First-principles data

## intermetallic Ru2CoAl4 (space group R-3m, No. 166), under uniaxial strain of +2% in the [11-20] direction
SOGGA results
N(E) within ~0.2 eV of EF: 0.514 states/eV per atom
E_strain: 3.576 meV per atom
uniaxial stress (tension positive): 4.216 GPa

## YIn4As5 (space group I-4m2)
PET-OMat-S (machine-learned potential) results
wavenumber of the lowest-lying optical phonon at the Brillouin zone centre (negative if imaginary): 27.90 1/cm

## Hf2N2S (space group P-3m1, No. 164)
r²SCAN results
V/N: 14 Å3/atom

## hafnium tin antimonide Hf2SnSb3 (space group P-4m2, No. 115)
PET-OMat-S (machine-learned potential) results
wavenumber of the lowest-lying optical phonon at the Brillouin zone centre (negative if imaginary): 65.92 1/cm

## InSbSSe2 (space group P3m1), +1.5% shear strain between [11-20] and [1-100]
r2SCAN+D3(BJ) results
remark: without LO-TO splitting
highest Γ-point phonon frequency: 233 1/cm

## WPt2 (space group Immm), at 4 GPa
HSE06 results
remark: without LO-TO splitting
highest Γ-point phonon frequency: 199 1/cm

## TaTiWSi6 (space group Fmm2)
PBEsol results
calculated VBM–CBM gap: 0.0 eV

## NbCu2 (space group P6/mmm)
r²SCAN results
V/N: 14 Å3/atom